First-principles data

1. RuAl (space group Pm-3m), interstitial O next to a vacancy of Ru, in a hole beside the vacant site: RPBE (remark: not checked against measurements; a lower pair with a displaced host atom isn't counted) relative formation energy of O (most stable site = 0) under extreme Ru-rich conditions, at which a native defect forms at no energy cost 0.99 eV, relative formation energy of O (most stable site = 0) under extreme Al-rich conditions, at which a native defect forms at no energy cost 0.00 eV, formation energy above that of the most favorable O site, for chemical potentials at the middle of their allowed range 0.47 eV
2. Cu2Al3 (space group P-3m1), substitutional O (O_Cu) in the off-centre configuration: RPBE (remark: not checked against measurements; a lower pair with a displaced host atom isn't counted) relative formation energy of O (most stable site = 0) under extreme Cu-rich conditions, at which a native defect forms at no energy cost 0.04 eV
3. pentatitanium trisilicide (space group P6_3/mcm), vacancy–O complex (V_Ti–O_i), V_Ti(6g): DFT (r2SCAN) (remark: not checked against measurements; a lower pair with a displaced host atom isn't counted) relative formation energy of O (most stable site = 0) under extreme Ti-rich conditions, at which a native defect forms at no energy cost 3.92 eV, relative formation energy of O (most stable site = 0) under extreme Si-rich conditions, at which a native defect forms at no energy cost 2.35 eV, formation energy above that of the most favorable O site, for chemical potentials at the middle of their allowed range 3.13 eV
4. Al8Mo3 (space group C2/m), vacancy–O complex (V_Mo–O_i), Mo vacancy, Wyckoff position 4i, unit cell with β = 101°: DFT (PBEsol) (remark: not checked against measurements) relative formation energy of O (most stable site = 0) under extreme Al-rich conditions, at which a native defect forms at no energy cost 0.32 eV, relative formation energy of O (most stable site = 0) under extreme Mo-rich conditions, at which a native defect forms at no energy cost 1.42 eV, formation energy above that of the most favorable O site, for chemical potentials at the middle of their allowed range 0.32 eV
5. Pt2Al3 (space group P-3m1), vacancy–O complex (V_Al–O_i), Al vacancy at Wyckoff 1a: DFT (r2SCAN) (remark: not checked against measurements; a lower pair with a displaced host atom isn't counted; only metastable, as the same atoms are lower as a pair) relative formation energy of O (most stable site = 0) under extreme Pt-rich conditions, at which a native defect forms at no energy cost 1.07 eV, relative formation energy of O (most stable site = 0) under extreme Al-rich conditions, at which a native defect forms at no energy cost 4.78 eV, formation energy above that of the most favorable O site, for chemical potentials at the middle of their allowed range 2.62 eV
6. lanthanum disilicide (space group I4_1/amd), vacancy–O complex (V_La–O_i): DFT (r2SCAN) (remark: not checked against measurements; probably only metastable against splitting into two defects) relative formation energy of O (most stable site = 0) under extreme La-rich conditions, at which a native defect forms at no energy cost 2.71 eV, relative formation energy of O (most stable site = 0) under extreme Si-rich conditions, at which a native defect forms at no energy cost 0.29 eV, formation energy above that of the most favorable O site, for chemical potentials at the middle of their allowed range 1.45 eV